First-principles data

| crystal | system | theory | remark | result |
|---|---|---|---|---|
| clean NiAl(110) with adsorbed H2S | adsorbed as the whole molecule, 1.08 per square nanometre | r2SCAN+rVV10 | - | shortest bond length between an S atom of the adsorbate and an Ni atom of the surface 2.26 angstrom; largest Δr(S–H) upon adsorption 0.012 angstrom |
| H2S on an otherwise clean Ni(100) surface | adsorbed as the whole molecule, 1.04 per square nanometre | vdW-DF2 | at best metastable, as a reacted form is lower in r2SCAN+rVV10 | shortest bond length between an S atom of the adsorbate and an Ni atom of the surface 2.27 angstrom |